First-principles data

Task: estimate the r²SCAN+rVV10 result for polar o-Hf0.5Zr0.5O2 with 6.25% of the cations replaced by Ge (Hf15Zr15Ge2O64 SQS supercell, one configuration, matched to the polar phase's (111) plane at 0% biaxial strain, own lowest-energy orientation).
Answer: effective coordination number of Ge 5.6, average length of bonds to Ge 1.920 Å, effective coordination number of Hf 6.5, average length of bonds to Hf 2.118 Å, effective coordination number of Zr 6.6 and average length of bonds to Zr 2.137 Å

Q: What does binary-encounter-Bethe (BEB) theory on Hartree-Fock orbitals with an ωB97M-V threshold give for gaseous Cl2 (name: chlorine) (remark: not checked against measurements)?
A: The total ionisation cross section σ_ion for 12 eV electrons is 0.112 Å², the total ionisation cross section σ_ion for 15 eV electrons is 0.754 Å², the total ionisation cross section σ_ion for 20 eV electrons is 2.27 Å², the total ionisation cross section σ_ion for 30 eV electrons is 4.35 Å², the total ionisation cross section σ_ion for 50 eV electrons is 6.03 Å² and the total ionisation cross section σ_ion for 70 eV electrons is 6.35 Å².

Q: What does PBE0-D3(BJ) on a saddle from the learned potential OrbMol-v2 give for the gas-phase reaction between MoO2F2 and CH4 yielding the addition product Mo(CH3O)(OH)F2 (remark: not checked against measurements; DFT didn't confirm this saddle)?
A: The singlet TS electronic energy with respect to the isolated reactants is 308.9 kJ mol⁻¹.

Task: estimate the HSE06-D3(BJ)//r²SCAN+rVV10 result for the reaction Hf(C2H5)2* + 2 F* → Hf vacancy + HfF2(C2H5)2(g) at a top Hf atom (originally bonded to already come out onto the surface, 6.3 Å from its site, and has 6 F) on fluorinated (-111) surface of monoclinic HfO2 with 18.3 F atoms per nm² (reconstructed surface, 1.31 nm² cell) (remark: not checked against measurements; the surface has many rebuilt forms, and lower ones may exist; the surface is metastable, as it has a lower form).
Answer: energy to desorb the etch product 2.67 eV

Q: What does r²SCAN+rVV10//rev-vdW-DF2 give for the elementary step CHC(C)C* + * → CCC* + CH* on Ni(111) (remark: the same calculation in rev-vdW-DF2 missed its lab check)?
A: The energy barrier for the surface reaction from the adsorbed initial state is 0.35 eV.

Task: estimate the PBEsol result for the clean IrO2(110) surface with an adsorbed Ru_5 cluster (not reacted with the substrate) (remark: the same calculation in r2SCAN+rVV10 missed its lab check; may include a change of the surface itself; the thin slab distorts).
Answer: energy of the heaped or upright form less the flat-lying form -0.76 eV

Task: estimate the optB88-vdW//rev-vdW-DF2 result for the elementary step COOH* + * → CO* + OH* on Mo(110) (remark: not checked against measurements).
Answer: ΔrE for separately adsorbed species -1.26 eV

Task: estimate the scalar-relativistic r²SCAN result for the C–Mo pair (neutral atoms, isolated) (classical trajectories on the repulsive branch of the lowest potential curve found, at the stated c.m. energy) (remark: not checked against measurements).
Answer: momentum transfer cross-section σmt at a collision energy of 100 eV 2.40 Å², momentum transfer cross-section σmt at a collision energy of 300 eV 1.44 Å², momentum transfer cross-section σmt at a collision energy of 1000 eV 0.678 Å² and momentum transfer cross-section σmt at a collision energy of 3000 eV 0.297 Å²

Task: estimate the r2SCAN result for holes self-trapped as a peroxide in the +2 charge state in amorphous gallium zinc oxide (Ga:Zn atomic ratio 1:5) (charge +2, as a peroxide ion, with O bonded to Zn at 2.01 Å, Zn at 2.07 Å, Zn at 2.33 Å, and O bonded to Ga at 1.90 Å) (remark: a learned potential made the glass; the holes would rather be in the valence band).
Answer: distance between the two bonded oxygen atoms 1.518 Å, highest harmonic frequency from a partial Hessian of the defect atoms only 767 cm^-1 and ⟨q_Bader⟩ of those O atoms -0.70 e

Task: estimate the ωB97X-D3(BJ) result for gaseous SbH2Br⁺ (doublet, rearranged, cation of: bromodihydridoantimony).
Answer: closest Sb-H distance 1.699 Å and interatomic distance d(Sb-Br) 2.680 Å

Q: What does B2GP-PLYP-D3(BJ)//ωB97X-D3(BJ) give for the electron-induced cleavage of a free Sb(CF3)Cl2 molecule into neutral SbCl2, the CF3⁺ fragment ion and 2 outgoing electrons (remark: not checked against measurements)?
A: The thermochemical threshold at 0 K is 11.27 eV.

Task: estimate the r²SCAN with half a core hole result for an O atom (neighbours Ga at 1.97 Å (which has 4 O), Ga at 2.00 Å (5 O), Ga at 2.03 Å (5 O), Ga at 2.24 Å (5 O)) in amorphous Ga2O3 (quenched, defect-free, sample ID 2, 1 eV broadening applied, energy calibrant: measured ZnO peak) (remark: such values missed their lab check; a learned potential made the glass).
Answer: O K-edge onset energy (σ = 0.25 Mb) 532.66 eV, center of gravity of the O K-edge absorption from 528 to 548 eV 539.13 eV, O K-edge XANES peak energy (peak 1 of 3) 534.3 eV, O K-edge absorption peak energy (2nd of 3 peaks) 538.1 eV and O K-edge XANES peak position (peak 3 of 3) 541.0 eV